Ca8As5S in I-4, No. 82, aluminum incorporated on the arsenic sublattice (Al_As) (site 2 of 2), 1 in every 10 substituted by DFT (PBEsol) -> substitution energy E_sub 2.28 eV
NbV3Mo2Si2 in Pmm2, No. 25 by DFT (r2SCAN) -> bulk modulus 222 GPa